crystal; case; functional; remark; shortest O-Ti bond length between adsorbate and surface [Å]
OH on an initially clean (100) surface of TiC; molecularly adsorbed at 0.82 per nm²; RPBE; at best metastable, as a reacted form is lower in r2SCAN+rVV10; 1.88